DFT results

With rev-vdW-DF2, we obtain for the band of the rock of CH3 bonded to Si (the highest in wavenumber of 3 such; 3 modes per cell) at the reacting site after the step SiMe3Cl → SiMe3* + Cl* on bare buckled-dimer Si(100)-p(2×2) surface (lateral cell size 1.2 nm²) (remark: not checked against measurements; the product may have lower forms) an infrared intensity I_⊥ (per cell, field perpendicular to the surface plane) of 57 km/mol.

Calculations on the band of the bend of OH bonded to Si (the highest in wavenumber of 3 such; one mode per cell) at the reacting site after the step O-H* + Hf(OMe)4 → O-Hf(OMe)3* + MeOH on α-cristobalite SiO2(101) with 4.9 single silanols per nm² (1.6 nm² cell) with PBEsol (remark: not checked against measurements; the product may have lower forms; rough, from few k-points) yield an I_IR per cell (in-plane, x + y) of 14 km/mol.